DFT results

Calculations on ZrAgGa2 (P4/mmm, no. 123) ((001)-plane biaxial strain: +1.5%) with DFT (PBEsol) yield a lowest q = 0 optical phonon frequency ν_opt (minus sign if imaginary) of 95.47 1/cm.
Calculations on HfScAg8 (P4/m, no. 83) with MACE-MPA-0 (machine-learned potential) yield a lowest q = 0 optical phonon frequency ν_opt (minus sign if imaginary) of 81.46 1/cm.
With r2SCAN meta-GGA, we obtain for strontium orthogermanate (I4/mmm, no. 139) ((001)-plane biaxial strain: +2%) a lowest q = 0 optical phonon frequency ν_opt (minus sign if imaginary) of 123.2 1/cm, an average electronic part of the relative permittivity of 3.754, a mean long-wavelength refractive index of 1.938 and a linear birefringence (e-ray index minus o-ray index) of -0.014.
Calculations on TaMnIr2 (I-4m2, no. 119) with r2SCAN meta-GGA (remark: not the ground state) yield a lowest q = 0 optical phonon frequency ν_opt (minus sign if imaginary) of 99.03 1/cm.
Calculations on Ag2Au (I4/mmm, no. 139) (biaxially strained by +3% in the (001) plane, cell otherwise fixed) with MACE-MPA-0 (machine-learned potential) yield a lowest q = 0 optical phonon frequency ν_opt (minus sign if imaginary) of 63.27 1/cm.
With MACE-MPA-0 (machine-learned potential), we obtain for ordered Mg0.2Cd0.4Hg0.4Se (I-4m2, no. 119) (-3.6% [110] uniaxial strain) a lowest q = 0 optical phonon frequency ν_opt (minus sign if imaginary) of 14.69 1/cm.
Calculations on MnBi2 (Pnnm, no. 58) (lattice fixed to that of MnSb2) with PET-OMat-S (machine-learned potential) yield a lowest q = 0 optical phonon frequency ν_opt (minus sign if imaginary) of 43.21 1/cm.
With HSE06 hybrid DFT, we obtain for CdB2SiO6 (R-3, no. 148) a lowest q = 0 optical phonon frequency ν_opt (minus sign if imaginary) of 145.7 1/cm.